compound & case & method & remark & stable defect charge at E$_{F}$ − E$_{V}$ = 0, with E$_{V}$ that of a-La$_{2}$O$_{3}$ [e] & stable defect charge for the Fermi level at the bottom of the conduction band of amorphous La$_{2}$O$_{3}$ [e] \\
\hline
an O vacancy near the interface of amorphous La2O3 on amorphous SiO2 & 1.6 Å into the amorphous SiO2 from interface 1, at a site bonded to 2 Si & DFT-r2SCAN & one site in one model; shallow levels aren't counted; the defect moves or rebonds away from this site & 2 & 0.00 \\